First-principles data

YMnFe (space group Imma)
functional: r2SCAN + SOC
magnetocrystalline anisotropy energy per unit volume: 0.17 MJ/m³
E_MAE: 0.029 meV per magnetic atom

TiMnCu4Zn2 (space group P4/mmm)
functional: r2SCAN + SOC
magnetocrystalline anisotropy energy per unit volume: -0.18 MJ/m³
E_MAE: -0.12 meV per magnetic atom

Nb2MnIr5 (space group Amm2)
functional: r2SCAN + SOC
magnetocrystalline anisotropy energy per unit volume: 3.03 MJ/m³
E_MAE: 2.2 meV per magnetic atom

MnAu3 (space group I4/mmm)
functional: r2SCAN + SOC
magnetocrystalline anisotropy energy per unit volume: 0.12 MJ/m³
E_MAE: 0.051 meV per magnetic atom

CaLaCo4 (space group R3m)
functional: r2SCAN + SOC
magnetocrystalline anisotropy energy per unit volume: 0.68 MJ/m³
E_MAE: 0.10 meV per magnetic atom
μ₀H_K: 2.9 T
magnetic hardness parameter κ: 1.57
theoretical maximum energy product: 69 kJ/m³

KFeCr2O7(O2) (space group P2_1/m)
functional: r2SCAN + SOC
magnetocrystalline anisotropy energy per unit volume: 0.078 MJ/m³
E_MAE: 0.096 meV per magnetic atom
μ₀H_K: 0.66 T
magnetic hardness parameter κ: 1.05
theoretical maximum energy product: 18 kJ/m³

Fe5Ni6Ir (space group Immm)
functional: r2SCAN + SOC
magnetocrystalline anisotropy energy per unit volume: 0.80 MJ/m³
E_MAE: 0.062 meV per magnetic atom
μ₀H_K: 1.2 T

Cs4Fe2O5 (space group C2/c)
functional: r2SCAN + SOC
magnetocrystalline anisotropy energy per unit volume: 0.036 MJ/m³
E_MAE: 0.028 meV per magnetic atom

FeCo14Ni (space group Amm2)
functional: r2SCAN + SOC
magnetocrystalline anisotropy energy per unit volume: 0.0036 MJ/m³
E_MAE: 0.0002 meV per magnetic atom

La2Co4InGe3 (space group P-4m2)
functional: r2SCAN + SOC
magnetocrystalline anisotropy energy per unit volume: 0.026 MJ/m³
E_MAE: 0.0073 meV per magnetic atom

NbCo (space group Pnma)
functional: r2SCAN + SOC
magnetocrystalline anisotropy energy per unit volume: 0.62 MJ/m³
E_MAE: 0.11 meV per magnetic atom

NiPt3Ga (space group Cmcm)
functional: r2SCAN + SOC
magnetocrystalline anisotropy energy per unit volume: 0.56 MJ/m³
E_MAE: 0.25 meV per magnetic atom
μ₀H_K: 6.9 T
magnetic hardness parameter κ: 4.09
theoretical maximum energy product: 8 kJ/m³

MnPd8Al2 (space group Immm)
functional: r2SCAN + SOC
magnetocrystalline anisotropy energy per unit volume: 0.14 MJ/m³
E_MAE: 0.15 meV per magnetic atom
μ₀H_K: 1.1 T
magnetic hardness parameter κ: 1.29
theoretical maximum energy product: 22 kJ/m³

Mn5Co4Ru (space group P4/mmm)
functional: r2SCAN + SOC
magnetocrystalline anisotropy energy per unit volume: 0.16 MJ/m³
E_MAE: 0.013 meV per magnetic atom
μ₀H_K: 0.21 T
magnetic hardness parameter κ: 0.24
theoretical maximum energy product: 288 kJ/m³

Co3Cu (space group R-3m)
functional: r2SCAN + SOC
magnetocrystalline anisotropy energy per unit volume: 0.097 MJ/m³
E_MAE: 0.0089 meV per magnetic atom
μ₀H_K: 0.17 T
magnetic hardness parameter κ: 0.25
theoretical maximum energy product: 171 kJ/m³

VNi2Pd (space group I4/mmm)
functional: r2SCAN + SOC
magnetocrystalline anisotropy energy per unit volume: 0.087 MJ/m³
E_MAE: 0.026 meV per magnetic atom

Ni5Pt4Au (space group P4/mmm)
functional: r2SCAN + SOC
magnetocrystalline anisotropy energy per unit volume: 1.74 MJ/m³
E_MAE: 0.29 meV per magnetic atom
μ₀H_K: 8.5 T
magnetic hardness parameter κ: 2.87
theoretical maximum energy product: 53 kJ/m³

TaCo2Rh (space group P4/mmm)
functional: r2SCAN + SOC
magnetocrystalline anisotropy energy per unit volume: 3.02 MJ/m³
E_MAE: 0.49 meV per magnetic atom
μ₀H_K: 19 T
magnetic hardness parameter κ: 4.78
theoretical maximum energy product: 33 kJ/m³

LaMn2Al2C (space group P4/mmm)
functional: r2SCAN + SOC
magnetocrystalline anisotropy energy per unit volume: -0.13 MJ/m³
E_MAE: -0.039 meV per magnetic atom

GdVO4 (space group I41/a)
functional: r2SCAN + SOC
magnetocrystalline anisotropy energy per unit volume: -0.035 MJ/m³
E_MAE: -0.016 meV per magnetic atom

Ti2Co12P7 (space group P-6)
functional: r2SCAN + SOC
magnetocrystalline anisotropy energy per unit volume: 0.50 MJ/m³
E_MAE: 0.24 meV per magnetic atom
μ₀H_K: 3.4 T
magnetic hardness parameter κ: 2.13
theoretical maximum energy product: 28 kJ/m³

MnH2Br6 (space group C2/c)
functional: r2SCAN + SOC
magnetocrystalline anisotropy energy per unit volume: 0.67 MJ/m³
E_MAE: 0.97 meV per magnetic atom

Ti2Ni9Zn (space group P4/mmm)
functional: r2SCAN + SOC
magnetocrystalline anisotropy energy per unit volume: 0.028 MJ/m³
E_MAE: 0.0048 meV per magnetic atom

Cr3Ga (space group Pm-3n)
functional: r2SCAN + SOC
magnetocrystalline anisotropy energy per unit volume: 0.31 MJ/m³
E_MAE: 0.037 meV per magnetic atom